| Compound | Space group | Theory | B<sub>0</sub> [GPa] |
|---|---|---|---|
| Ba3SrPt | C2/m | r2SCAN+rVV10 | 12 |
| MnPd<sub>6</sub>Au<sub>2</sub> | C2/m, No. 12 | DFT (r2SCAN) | 168 |
| Sc<sub>2</sub>In<sub>3</sub> | P4/m, No. 83 | DFT (r2SCAN) | 69 |
| Ti<sub>12</sub>NiZn<sub>3</sub> | P4/mmm, No. 123 | DFT (r2SCAN) | 110 |
| SrLa<sub>2</sub>Sn<sub>2</sub> | P4/mbm, No. 127 | DFT (r2SCAN) | 47 |
| Rh<sub>7</sub>Ir | Fm-3m, No. 225 | DFT (r2SCAN) | 295 |
| C<sub>6</sub>H<sub>3</sub>O<sub>3</sub>NI<sub>2</sub> | P-1, No. 2 | r2SCAN+rVV10 | 14 |
| ScNiAs<sub>2</sub> | P4/nmm, No. 129 | DFT (r2SCAN) | 105 |
| Y<sub>12</sub>Fe<sub>6</sub>Bi | Im-3, No. 204 | DFT (r2SCAN) | 53 |
| O3-type NaCrS2 | R-3m | DFT (r2SCAN) | 66 |
| Sc<sub>6</sub>SbP<sub>3</sub>S<sub>2</sub> | C2/m, No. 12 | DFT (r2SCAN) | 94 |
| EuCu | Pm-3m, No. 221 | DFT (r2SCAN) | 42 |
| BaMnTeO<sub>6</sub> | P312, No. 149 | r2SCAN+U | 103 |
| Ti6AuGa5 | Immm | DFT (r2SCAN) | 126 |
| ordered Zr<sub>0.5</sub>Ti<sub>1.5</sub>As | I4mm, No. 107 | DFT (r2SCAN) | 143 |
| PdAgAu6 | Amm2 | DFT (r2SCAN) | 150 |